Calculated properties

Crystal	Space group	Method	Poisson's ratio (Hill average)	Longitudinal speed of sound in a polycrystal [km/s]	Transverse speed of sound in a polycrystal [km/s]	Elastic Debye temperature [K]
GaNbO4	F-43m	HSE06	0.408	6.922	2.730	315.8
cubic K<sub>2</sub>SiH<sub>6</sub>	#225	LDA	0.263	5.078	2.880	420.4
Y<sub>2</sub>AuCuGe<sub>2</sub>	#156	PBEsol	0.263	4.615	2.616	322.8
NaSrP	#216	PBEsol	0.266	4.686	2.645	287.3
Pt7Au	Fm-3m	PBEsol	0.389	4.112	1.752	237.7
ordered Fe<sub>2</sub>Pt<sub>2</sub>Al<sub>0.5</sub>Ga<sub>0.5</sub>	#10	r2SCAN	0.387	4.339	1.865	260.9
Sr2TiAlO6	Fm-3m	PBEsol	0.248	7.847	4.540	668.2
LaAuAl	Imm2	PBEsol	0.321	3.694	1.897	223.2